Simulation summary

At the rev-vdW-DF2 level, the transition state for diffusion of N into the Co/Si-terminated CoSi(100) surface (1.3 N atoms/nm², between its most stable site on the surface and that up to 2.15 Å deep) shows a maximum host-atom displacement Δr_max of 0.51 Å and an energy penalty for host lattice deformation of 1.93 eV.
At the HSE06 level, a carbon dangling bond (three silicon neighbors) with added chlorine near the interface between Al₂O₃ and the (0001) face of 4H-SiC (1.0 Å inside 4H-SiC from interface 2, Al₂O₃/4H-SiC on the (000-1) C face) (remark: one site in one model; the site was built around H, so may be tight; a lower structure may be missing; includes a wider rearrangement of the stack; involves a charge that breaks a bond of the interface's own; not checked against measurements) shows a reaction energy ΔE for passivation with Cl₂ molecules as the atom reservoir (ΔE < 0 if exothermic, EF at midgap in 4H-SiC) of -2.07 eV and an energy of passivation by HCl with release of 1/2 H₂ (exothermic if negative), Fermi level at mid-gap of 4H-SiC of -1.09 eV.
At the ωB97M-V//ωB97X-D3(BJ) level, the gas-phase dissociative ionization e⁻ + ScPhCl2 → ScCl2⁺ + Ph + 2 e⁻ (remark: not checked against measurements) shows a thermodynamic threshold energy at 0 K of 10.60 eV.
At the transition-state theory on rev-vdW-DF2//r2SCAN+rVV10 level, the reaction O-H* + AlMe3 → O-AlMe2* + CH4 (first ligand exchange) on hydroxylated wurtzite ZnO(10-10), with 3.0 terminal OH, 3.0 bridging OH and 3.0 H2O per nm² (1.34 nm² cell) (remark: r2SCAN+rVV10 missed its lab check on barriers) shows a log10 k_ads→TS (k in s⁻¹) at 100 °C of 8.1, a log10 k_ads→TS (k in s⁻¹) at 200 °C of 9.2, a log10 k_ads→TS (k in s⁻¹) at 300 °C of 9.9 and a log10 k_ads→TS (k in s⁻¹) at 400 °C of 10.4.
At the DD-PBE0 on HSE06 geometries level, the aluminum–tantalum complex (Al_Zr–Ta_Hf) in HZO (HfZrO₄) in Pc (polar orthorhombic phase, Hf and Zr in alternate (001) planes, charge +1, spin 1/2, about C1 symmetry, nucleus: Zr with 7 O at 2.04 to 2.48 Å, 2.48 Å from the atom with the most spin) (remark: a lower, rearranged state exists) shows a Voronoi atomic spin population ρ of -0.006 electrons.
At the PBEsol on HSE06 geometries level, the lanthanum–magnesium complex (La_Hf–Mg_Hf) in o-hafnium oxide in Pca2₁ (charge 0, spin 1/2, about C1 symmetry, nucleus: Hf with 7 O at 2.02 to 2.25 Å, 4.59 Å from the atom with the most spin) (remark: the electron may be partly the host's own; the isotropic part lacks core polarization) shows an A_iso(¹⁷⁷Hf) of 3.97 MHz and a dipolar ¹⁷⁷Hf hyperfine coupling constant T (A∥ = a_iso + 2T) of 1.64 MHz.
At the HSE06 level, the chlorine–zirconium complex (Cl_O–Zr_Al) in α-alumina in R-3c (charge +1, spin 1/2, about C1 symmetry, nucleus: Zr with 5 O at 2.01 to 2.27 Å and 1 Cl at 2.39 Å, part of the defect and with the most spin) shows a Voronoi atomic spin population ρ of 0.682 electrons, an atomic s spin population ρs (PAW sphere) of 0.057 electrons, a l = 1 component of the spin population in the atom's PAW sphere of -0.002 electrons, a d-projected spin magnetization within the atom's PAW sphere of 0.536 electrons and a f-projected spin magnetization within the atom's PAW sphere of 0.001 electrons.
According to transition-state theory with Eckart tunneling on r2SCAN-D4//ωB97X-D3(BJ), the gas-phase oxidative addition TaHCp2 + HF → TaH2Cp2F (remark: the same calculation in ωB97M-V missed its lab check on rates; needs a change of spin, so may be far slower; overstated, as the saddle lies below the reactants; may be far slower at low pressure; a path in another spin may be far faster; strong spin-orbit coupling is left out) has a log10 k (k in cm³ molecule⁻¹ s⁻¹, 100 °C, singlet path, high-pressure limit) of -9.9, a log10 k (k in cm³ molecule⁻¹ s⁻¹, 200 °C, singlet path, high-pressure limit) of -10.6, a log10 k (k in cm³ molecule⁻¹ s⁻¹, 300 °C, singlet path, high-pressure limit) of -11.1 and a log10 k (k in cm³ molecule⁻¹ s⁻¹, 400 °C, singlet path, high-pressure limit) of -11.4.
At the r2SCAN on r2SCAN+rVV10 geometries level, a surface Si atom (bonded to 3 Si, and to N of the adsorbate; 1.4 Å below the adsorbate-free surface's top heavy atom) beside reacted HfCp(NMe2)3 (split into C9H17FHfN2 (with F from the slab, with no bond to the surface) and C2H6N (on Si)) on dimerized Si(100) (2×1) with a monolayer of F, one on each dimer atom (adsorbed at an areal density of 0.85/nm²) (remark: other products may be lower) shows a Bader charge on Si in the ground state of 1.05 e.
According to rev-vdW-DF2, the band of the O-H stretch of OH bonded to Hf (the 2nd highest in wavenumber of 3 such; one mode per cell) at the reacting site before the step Hf-O-H* + SiH(NMe2)3 → Hf-O-SiH(NMe2)2* + HNMe2 (earlier: HfCl4 binds at O-H and loses Cl as HCl, then H2O replaces the grafted group's Cl with OH, releasing HCl (three times)) on SiO₂(101) (α-cristobalite, 4.9 single silanols/nm²) (computational cell 1.6 nm² in area) (remark: such values missed their lab check in r2SCAN+rVV10) has a harmonic normal-mode frequency of 3728 cm^-1.
According to rev-vdW-DF2//r2SCAN+rVV10, the reaction Al* + 3 F* + pyridine(g) → Al vacancy + AlF3(py)(g) (py = pyridine) at a top Al atom (originally bonded to 5 F) on amorphous AlF₃ (a-AlF₃) (periodic surface cell, 1.39 nm² in area) (remark: not checked against measurements; one site of one small amorphous model) has an overall reaction energy per removed atom of 1.85 eV.
According to r2SCAN, 1L Ga₂SeTe₂ (α-In₂Se₃ prototype, bottom→top Se-Ga-Te-Ga-Te) (reversed form, fourfold metal above, in the cell of the polar form with fourfold metal below) (remark: not checked against measurements; the polar form is unstable) has a valence band edge referenced to the upper vacuum level of -4.381 eV and a conduction band minimum relative to the top vacuum level of -3.797 eV.
According to optB88-vdW//rev-vdW-DF2, Ru(CH₃)Cl₃* + H* → RuCl₃* + CH₄* on RuAl(110) (Al/Ru termination) (remark: the same calculation in rev-vdW-DF2 missed its lab check; the saddle is only one stage's, and another may be higher; DFT didn't follow the whole path) has a reaction barrier referenced to the separately adsorbed reactants of 0.89 eV.
At the r2SCAN level, Pt on Ta's site next to a vacancy of Ta in theta-TaN in P-6m2 (in the lowest form on its migration path) (remark: not checked against measurements) shows a defect relaxation volume of -0.9 Å3.
According to r2SCAN+rVV10, one Br guest atom on suspended monolayer graphene with a V2 vacancy in which the 4 rim carbons are replaced by N (remark: r2SCAN+rVV10 missed the one such barrier measured) has an E(TS) − E(sheet) − E(free atom) for passage through the sheet of 2.74 eV, an energy relative to ½ Br₂ at the transition state for passing through of 3.90 eV and a saddle-point energy for passage through the sheet, relative to the pristine-sheet adatom of 3.48 eV.
At the HSE06 on r2SCAN geometries level, an In atom (neighbours O at 2.10, 2.11, 2.14 and 2.20 Å; H at 1.83 Å; nearest metal In at 3.18 Å; 1.83 Å from the defect) at an O vacancy holding one H (charge +1; as H on metal; the missing O was bonded to 3 In and 1 Zn; nearest metals In at 2.1 Å, In at 2.2 Å, Zn at 2.2 Å, In at 2.4 Å and Ga at 2.9 Å) in amorphous 3:1:1 indium-gallium-zinc oxide (remark: such values missed their lab check, which had only other elements; a learned potential made the glass; the sign means little, as η is near 1) shows a ¹¹⁵In C_Q of 203 MHz and an electric field gradient asymmetry parameter of 0.96.